DFT results

| crystal | theory | remark | result |
|---|---|---|---|
| amorphous 37Ta$_2$O$_5$-34.2PbO-28.8ZrO$_2$ (mol%) | r²SCAN with HSE06's shift | a learned potential made the glass | computed optical gap E$_{opt}$ from Tauc extrapolation 4.39 eV; optical constant n at 633 nm 2.171 |
| amorphous 46Ta$_2$O$_5$-54TiO$_2$ (mol%) | r²SCAN | a learned potential made the glass | DC dielectric constant 21.8 |
| amorphous Si49S51 | r²SCAN+rVV10 | a learned potential made the glass | density 1.961 g/cm³; E 33.2 GPa; mean coordination number (MCN) 2.98; average bond length d$_{avg}$ 2.211 Å; ΔE$_f$ -0.406 eV/atom |
| a-Hf$_{0.58}$La$_{0.42}$O$_{1.559}$N$_{0.154}$ | r²SCAN | a learned potential made the glass | DC dielectric constant 22.1 |
| amorphous 48In$_2$O$_3$·42.5SnO$_2$·9.4Ga$_2$O$_3$ | r²SCAN with HSE06's shift | a learned potential made the glass | optical constant n at 633 nm 2.086 |
| amorphous 60.5La$_2$O$_3$-31.9TiO$_2$-7.6Y$_2$O$_3$ (mol%) | r²SCAN+rVV10 | a learned potential made the glass | density 5.862 g/cm³; E 91.6 GPa; avg. CN of cations 6.42; average bond length d$_{avg}$ 2.371 Å; ΔE$_f$ -3.68 eV/atom |
| amorphous 78HfO$_2$-13.4Sc$_2$O$_3$-8.5Al$_2$O$_3$ (mol%) | r²SCAN | a learned potential made the glass | DC dielectric constant 19.0 |
| Ni$_{60}$Co$_{21}$B$_{19}$ metallic glass | r²SCAN | a learned potential made the glass | density 8.423 g/cm³; mean coordination number (MCN) 11.9; average bond length d$_{avg}$ 2.388 Å; ΔE$_f$ -0.00441 eV/atom |
| amorphous 58HfO$_2$·22SiO$_2$·20ZrO$_2$ | r²SCAN with HSE06's shift | a learned potential made the glass | computed optical gap E$_{opt}$ from Tauc extrapolation 5.45 eV; optical constant n at 633 nm 1.992 |
| a-Si$_{0.9}$Zr$_{0.1}$O$_{0.138}$N$_{1.241}$ | r²SCAN with HSE06's shift | a learned potential made the glass | computed optical gap E$_{opt}$ from Tauc extrapolation 3.47 eV; optical constant n at 633 nm 2.098 |
| amorphous 47.6Al$_2$O$_3$-42.9B$_2$O$_3$-9.5ZrO$_2$ (mol%) | r²SCAN with HSE06's shift | a learned potential made the glass | computed optical gap E$_{opt}$ from Tauc extrapolation 5.53 eV; optical constant n at 633 nm 1.626 |
| a-Ga$_{29}$Sb$_{18}$Se$_{29}$S$_{24}$ | r²SCAN | a learned potential made the glass | DC dielectric constant 16.3 |